Simulation summary

orthorhombic ScPtCu [Cmcm] by r2SCAN+rVV10 -> volume per atom 16 Å^3/atom
tetragonal sodium bismuth tetrafluoride [I4$_{1}$/amd], fixed AgBiF$_{4}$ cell by r2SCAN -> lowest ω$_{opt}$(Γ) (< 0 if imaginary) -51.47 1/cm, average high-frequency dielectric constant 2.634, n$_{∞}$ (orientational average) 1.623, extraordinary minus ordinary refractive index 0.070
rhombohedral PbLaZnNbO$_{6}$ [R3] by HSE06 -> E$_{f}$ -2.4 eV atom⁻¹
rhombohedral ordered Sb$_{1.5}$As$_{2.5}$Ga [R3m] by HSE06 -> calculated bandgap energy 0.0 eV
Ti2Ta2C3 [C2/m], on the lattice of Cr2Ta2C3 by r2SCAN -> average distance from each atom to its closest neighbor 1.988 Å, average nearest-neighbor distance at the 4-coordinate Ti site 2.025 Å
cubic CuAgZn$_{2}$ [Fm-3m] by HSE06 -> E$_{f}$ -0.1 eV atom⁻¹
cubic LaAlBr$_{6}$ [Fm-3m] by PET-MAD-S 1.6 (machine-learned potential) -> isotropic shear modulus μ (Hill approximation) 15.86 GPa, E$_{VRH}$ 41.16 GPa, elastic modulus C$_{11}$ 80.72 GPa, elastic modulus C$_{12}$ 10.49 GPa, elastic modulus C$_{44}$ 8.71 GPa, ν$_{VRH}$ 0.298
cubic trichromium silicide [Pm-3n], -1.2% biaxial strain parallel to (110) by r2SCAN -> electronic density of states near the Fermi level (within about 0.2 eV) 0.639 states/eV per atom, E$_{strained}$ − E$_{unstrained}$ 5.622 meV/atom, mean in-plane normal stress in the tension-positive convention -6.856 GPa
Sn3Ge2C [I-4m2], -1% uniaxial strain along [001] by r2SCAN -> electronic density of states near the Fermi level (within about 0.2 eV) 0.096 states/eV per atom, E$_{strained}$ − E$_{unstrained}$ 0.577 meV/atom, uniaxial stress (+ tensile, − compressive) -0.792 GPa
hexagonal Hf$_{2}$ScN [P6$_{3}$/mmc] by PBEsol (remark: without LO-TO splitting) -> maximum zone-center phonon frequency (no LO-TO splitting) 496 1/cm
tetragonal copper aluminum dioxide [I-42d] by BLYP -> electronic density of states near the Fermi level (within about 0.4 eV) 0.760 states/eV per atom
trigonal WInAlO6 [P312], -2% biaxial strain in the (10-10) plane by PBEsol -> volume per atom 10 Å^3/atom
rhombohedral NbBSe [R-3m], +1.5% strain along [1-100], no Poisson relaxation by HSE06+D3(BJ) -> electronic density of states near the Fermi level (within about 0.2 eV) 0.164 states/eV per atom, E$_{strained}$ − E$_{unstrained}$ 2.919 meV/atom, uniaxial stress (+ tensile, − compressive) 4.591 GPa
trigonal TiTaNbC$_{3}$ [P-3m1] by PET-OMat-S (machine-learned potential) -> bulk modulus B 279 GPa
trigonal SrMgNI [P-3m1] by PBEsol (remark: doubtful) -> average high-frequency dielectric constant 6.524, n$_{∞}$ (orientational average) 2.554
AlVO4 [Fd-3m] by PET-MAD-S 1.6 (machine-learned potential) (remark: without LO-TO splitting) -> maximum zone-center phonon frequency (no LO-TO splitting) 983 1/cm
Al2SiTe [I-42d], +2.25% shear strain between [001] and [100] by PET-OMat-S (machine-learned potential) (remark: without LO-TO splitting) -> maximum zone-center phonon frequency (no LO-TO splitting) 457 1/cm
CsRb3Te2 [P-4m2] by HSE06 (remark: without LO-TO splitting) -> maximum zone-center phonon frequency (no LO-TO splitting) 84 1/cm
β-hafnium molybdate [C2/c], -1% biaxial strain parallel to (001) by r2SCAN+rVV10 -> E$_{strained}$ − E$_{unstrained}$ 1.816 meV/atom, mean in-plane normal stress in the tension-positive convention -2.322 GPa
ZrIrCoAl [F-43m] by WC -> calculated bandgap energy 0.0 eV
monoclinic Rb$_{2}$Zn$_{2}$OSe$_{2}$ [C2/m], uniaxial [100] strain of +2% by LDA -> E$_{strained}$ − E$_{unstrained}$ 2.447 meV/atom, uniaxial stress (+ tensile, − compressive) 1.730 GPa
orthorhombic BaMgSO [Cmcm] by r2SCAN -> E$_{f}$ -2.5 eV atom⁻¹
hexagonal Mg$_{3}$Sr$_{3}$As$_{4}$P$_{2}$ [P-62m] by PBEsol (remark: doubtful: the cells may differ in a second way, such as a distortion that only some of them made, so their differences needn't come from the stated change; without LO-TO splitting) -> maximum zone-center phonon frequency (no LO-TO splitting) 398 1/cm
tetragonal Hf$_{2}$SiGeO$_{8}$ [I-4m2] by PBEsol -> highest zone-center phonon frequency of the computed cell 968.2 1/cm, excess enthalpy over a mechanical mixture of I41/amd HfSiO$_{4}$ and I41/amd HfGeO$_{4}$ 6.567 meV/atom
monoclinic Hf$_{4}$AsPTe$_{4}$ [C2/m] by PET-OMAD-S (machine-learned potential) (remark: doubtful: it includes the strain energy of another functional's geometry) -> excess enthalpy over a mechanical mixture of R-3m Hf$_{2}$PTe$_{2}$ and R-3m Hf$_{2}$AsTe$_{2}$ -0.834 meV/atom
rhombohedral Ba$_{2}$OS [R-3m] by PBEsol -> E$_{f}$ -2.3 eV atom⁻¹
monoclinic Ti$_{4}$MoWC$_{4}$ [Pm], -0.75% biaxial strain parallel to (001) by PBEsol -> volume per atom 11 Å^3/atom
tetragonal VGaRu$_{2}$ [P4/mmm] by HSE06 -> E$_{f}$ -0.6 eV atom⁻¹
hexagonal LaIrSb [P6$_{3}$/mmc] by HSE06 (remark: doubtful: it includes the strain energy of another functional's geometry) -> E$_{f}$ -1.0 eV atom⁻¹
monoclinic K$_{2}$PdO$_{3}$ [C2/m] by PBEsol (remark: without LO-TO splitting) -> maximum zone-center phonon frequency (no LO-TO splitting) 510 1/cm
cubic VMnAl$_{2}$ [F-43m] by HSE06 -> calculated bandgap energy 0.5 eV
rhombohedral Na$_{3}$HgF$_{6}$ [R3], under 8 GPa by r2SCAN -> volume per atom 12 Å^3/atom